Formula & Space group & System & measured & Method & Remark & Result \\
\hline
ordered CsAuSe$_{0.5}$S$_{2.5}$ & C2 & - & - & OFR2 & - & mean electron mass 0.56 m_e \\
ZrTiW$_{2}$C$_{3}$ & Cm & - & - & mBEEF & - & density of states within about 0.2 eV of the Fermi level 0.388 states/eV per atom \\
Pd$_{4}$Cu$_{5}$ & Immm & - & - & EAM (force field) & - & shear modulus (Hill average) 36.66 GPa; Young's modulus (Hill average) 101.4 GPa; Poisson's ratio (Hill average) 0.383; longitudinal speed of sound in a polycrystal 4.339 km/s; transverse speed of sound in a polycrystal 1.888 km/s; elastic Debye temperature 267.7 K \\
Sr$_{2}$CdGeN & P2$_{1}$/m & - & - & HSE12s & - & volume 25.1 Å³/atom \\
FeRh$_{4}$Zn$_{2}$Sn & P4/mmm & - & - & HSE06 & doubtful: it includes the strain energy of another functional's geometry & energy of formation -0.67 eV/atom \\
Ge1 Li2 Se4 Zn1 & No. 121 & lattice fixed to that of Li2ZnGeS4 & - & HSE06 & - & mean electron mass 0.28 m_e \\
PuCoC2 & Amm2 & +0.75% biaxial strain in the (001) plane & - & PBEsol & - & lattice constant a 3.585 Å; lattice constant b 4.522 Å; lattice constant c 5.828 Å; density 11.50 g/cm³; mean distance to the nearest neighbour 1.834 Å; shortest distance from Pu to its first shell of neighbours 2.611 Å \\
HfPt$_{2}$S$_{2}$Se$_{4}$ & P3m1 & (0001) plane strained biaxially by -0.8% & - & rev-vdW-DF2 & - & volume 21.5 Å³/atom \\
TeSe$_{3}$O$_{8}$ & Pm & +2% uniaxial deformation along [010], cell otherwise fixed & - & DD-r2SCANH & - & calculated band gap 5.51 eV \\
Hf$_{2}$CrZn & P4/mmm & - & - & r2SCAN & - & bulk modulus 130 GPa \\
Ba$_{2}$AlSnAs & P2$_{1}$/m & - & - & MACE-MPA-0 (machine-learned potential) & - & energy of formation -0.72 eV/atom \\
Mg$_{2}$Cd$_{5}$S$_{5}$Se$_{2}$ & Cm & - & - & TASK & - & mean electron mass 0.24 m_e \\
NpF3 & P63/m & - & - & r2SCAN & - & volume 16.0 Å³/atom \\
Zr$_{2}$PdNi$_{3}$Al$_{2}$ & P3m1 & - & - & PET-OMat-S (machine-learned potential) & - & energy of formation -0.68 eV/atom \\
Hg$_{6}$S$_{2}$SeTe$_{3}$ & P3m1 & - & - & Stillinger-Weber (force field) & - & volume 29.6 Å³/atom \\
Zr$_{4}$GaSi & I422 & under 3 GPa & - & HSE12 & - & density of states within about 0.2 eV of the Fermi level 0.527 states/eV per atom \\
MnFe$_{2}$PtNi$_{4}$ & P4/mmm & - & - & HSE06 & - & density of states within about 0.2 eV of the Fermi level 0.369 states/eV per atom; spin polarisation near the Fermi level -39.35 %; largest spin moment on one atom 3.754 μB \\
Sc$_{2}$PdSi$_{2}$ & C2/m & +1.2% uniaxial deformation along [001] & - & HSE06 & - & volume 17.3 Å³/atom \\
Ir4As4Te3Se & R3 & - & - & PBEsol & - & volume 19.1 Å³/atom \\
CaBiO$_{3}$ & R-3 & - & - & PBEsol & - & hole mass (harmonic mean over directions) 1.432 m_e; median energy of the optical transitions 3.954 eV \\
KAg$_{2}$AsO$_{4}$ & I222 & - & - & MACE-MPA-0 (machine-learned potential) & - & energy of formation -1.14 eV/atom \\
BaSrIrMg & R3m & (0001) in-plane biaxial strain of +2.4%, no out-of-plane cell relaxation & - & r2SCAN & - & mean distance to the nearest neighbour 3.022 Å; shortest distance from Ba to its first shell of neighbours 3.406 Å; longest distance from Ba to its first shell of neighbours 3.427 Å \\
C$_{6}$H$_{9}$N$_{3}$S$_{2}$ & P2$_{1}$ & (001) plane strained biaxially by +3% & - & rVV10 & - & energy relative to the unstrained cell 0.869 meV/atom; mean in-plane stress, positive in tension 0.444 GPa \\
Cu$_{2}$HgSnSTe$_{3}$ & Cm & +3% uniaxial deformation along [010], cell otherwise fixed & - & PBEsol & - & density of states within about 0.2 eV of the Fermi level 0.084 states/eV per atom; energy relative to the unstrained cell 6.202 meV/atom; uniaxial stress, positive in tension 2.482 GPa \\
ZrCu4Al8 & I4/mmm & - & - & PBEsol & - & density 4.973 g/cm³; mean distance to the nearest neighbour 2.584 Å; lattice constant a 8.625 Å; lattice constant c 5.039 Å; mean distance from the Zr site to its 20 nearest neighbours 3.167 Å \\
titanium monosulfide (TiS) & P6$_{3}$/mmc & - & - & r2SCAN & without LO-TO splitting & top optical phonon 346 cm-1 \\
6H-silicon carbide & P6$_{3}$mc & shear strain of +5.4% between the [11-20] and [1-100] directions & unstrained SiC (cubic, F-43m): smallest direct gap 6.0 eV (300 K) & optB88-vdW & - & calculated smallest direct gap 3.101 eV \\
zinc aluminate spinel & - & shear strain of +3% between the [001] and [110] directions & - & MGGAC & - & hole mass (harmonic mean over directions) 0.957 m_e \\
W$_{2}$Ru$_{5}$Co & Amm2 & - & - & PET-OMat-S (machine-learned potential) & - & shear modulus (Hill average) 141.7 GPa; Young's modulus (Hill average) 364.6 GPa; Poisson's ratio (Hill average) 0.287; longitudinal speed of sound in a polycrystal 5.830 km/s; transverse speed of sound in a polycrystal 3.188 km/s; elastic Debye temperature 440.4 K \\
Cs6H4ClF & C2/m & - & - & r2SCAN+D3(BJ) & - & volume 32.4 Å³/atom \\
CoCuAuAgSn4 & Cm & - & - & r2SCAN & - & volume 20.1 Å³/atom \\
Ge$_{2}$TeSe$_{6}$ & C2/m & (010) plane strained biaxially by +1.6% & - & r2SCAN+rVV10 & - & density of states within about 0.2 eV of the Fermi level 0.142 states/eV per atom; energy relative to the unstrained cell 2.347 meV/atom; mean in-plane stress, positive in tension 1.025 GPa \\